{"compound": "Rb4RaU3O12", "space_group": "Cm", "system": "no spin", "method": "r2SCAN+rVV10", "density [g/cm³]": 6.34, "cohesive energy [eV/atom]": 5.85}